According to r2SCAN+rVV10, ordered In0.5Ga0.5F2 (space group C2/c) has an energy of exfoliation of 7.1 meV/Å², an E_exf per atom of 22 meV/atom, an exfoliation energy relative to a lower-energy bulk stacking of 11.4 meV/Å², an ionization potential (IP) of the isolated layer of 6.36 eV and a monolayer electron affinity of 2.48 eV.
At the r2SCAN+rVV10 level, CaHPO3·H2O (space group P2_1/c) shows an energy of exfoliation of 23.3 meV/Å², an E_exf per atom of 34 meV/atom, an interlayer binding energy without relaxation of the isolated layer of 41.0 meV/Å², an ionization potential (IP) of the isolated layer of 7.50 eV and a monolayer electron affinity of 0.65 eV.
At the r2SCAN+rVV10 level, Mg(OH)Cl (space group P6_3mc) shows an energy of exfoliation of 59.8 meV/Å², an E_exf per atom of 146 meV/atom, an interlayer binding energy without relaxation of the isolated layer of 87.6 meV/Å², a vacuum potential jump across the isolated layer of 4.86 eV and a single-layer thickness (outermost atoms, center to center) of 3.40 Å.
According to r2SCAN+rVV10, Ba6AuN2 (space group C2/m) has an energy of exfoliation of 41.6 meV/Å², an E_exf per atom of 216 meV/atom, a single-layer electronic density of states at the Fermi energy of 0.68 per eV per atom, a monolayer WF of 2.91 eV and a single-layer thickness (outermost atoms, center to center) of 3.21 Å.
According to r2SCAN+rVV10, MnNbS5 (space group P2_1/m) has an energy of exfoliation of 22.0 meV/Å², an E_exf per atom of 53 meV/atom, a single-layer electronic density of states at the Fermi energy of 0.36 per eV per atom, a monolayer WF of 4.87 eV and a single-layer thickness (outermost atoms, center to center) of 7.31 Å.
At the r2SCAN+rVV10 level, Li2PdI6 (space group P-31m) shows an energy of exfoliation of 11.8 meV/Å², an E_exf per atom of 56 meV/atom and an exfoliation energy relative to a lower-energy bulk stacking of 14.3 meV/Å².
According to r2SCAN+rVV10, BaSrNiRh (space group R3m) has an energy of exfoliation of 37.3 meV/Å², an E_exf per atom of 144 meV/atom, a single-layer electronic density of states at the Fermi energy of 0.51 per eV per atom, a vacuum potential jump across the isolated layer of 0.18 eV and a single-layer thickness (outermost atoms, center to center) of 3.92 Å.
According to r2SCAN+rVV10, Ba6Au2Zn (space group Fmmm) has an energy of exfoliation of 46.9 meV/Å², an E_exf per atom of 256 meV/atom, a single-layer electronic density of states at the Fermi energy of 0.88 per eV per atom, a monolayer WF of 2.87 eV and a single-layer total magnetization of 2.19 μB per formula unit.
According to r2SCAN+rVV10, Sm(NH2SO3)3·2H2O (space group P-1) (remark: 4f levels left out) has an energy of exfoliation of 28.5 meV/Å², an E_exf per atom of 36 meV/atom, an interlayer binding energy without relaxation of the isolated layer of 39.0 meV/Å² and an ionization potential (IP) of the isolated layer of 7.18 eV.
At the r2SCAN+rVV10 level, Sb3SeI7 (space group P3m1) shows an energy of exfoliation of 13.6 meV/Å², an E_exf per atom of 76 meV/atom and a vacuum potential jump across the isolated layer of 0.08 eV.
At the r2SCAN+rVV10 level, Ba8Rh3Au (space group R-3m) shows an energy of exfoliation of 29.0 meV/Å², an E_exf per atom of 173 meV/atom, a single-layer electronic density of states at the Fermi energy of 0.51 per eV per atom, a monolayer WF of 2.22 eV and a single-layer thickness (outermost atoms, center to center) of 3.25 Å.
According to r2SCAN+rVV10, C6H6BrClKNO3S (space group P21/c) has an energy of exfoliation of 15.7 meV/Å², an E_exf per atom of 13 meV/atom, an ionization potential (IP) of the isolated layer of 6.23 eV, a monolayer electron affinity of 2.84 eV and a single-layer thickness (outermost atoms, center to center) of 15.95 Å.
At the r2SCAN+rVV10 level, ScPSe3S (space group P-1) shows an energy of exfoliation of 15.4 meV/Å², an E_exf per atom of 55 meV/atom, an ionization potential (IP) of the isolated layer of 6.31 eV, a monolayer electron affinity of 4.64 eV and a single-layer thickness (outermost atoms, center to center) of 4.87 Å.
According to r2SCAN+rVV10, TiSiTe3 (space group R-3) has an energy of exfoliation of 18.3 meV/Å², an E_exf per atom of 74 meV/atom and an ionization potential (IP) of the isolated layer of 5.09 eV.
According to r2SCAN+rVV10, RbTlPuSe3 (space group P2_1/m) has an energy of exfoliation of 25.2 meV/Å², an E_exf per atom of 77 meV/atom and an ionization potential (IP) of the isolated layer of 5.13 eV.
According to r2SCAN+rVV10, Hf2CBi2 (space group R-3m) has an energy of exfoliation of 25.6 meV/Å², an E_exf per atom of 50 meV/atom, an exfoliation energy relative to a lower-energy bulk stacking of 27.0 meV/Å², a single-layer electronic density of states at the Fermi energy of 0.31 per eV per atom and a monolayer WF of 4.07 eV.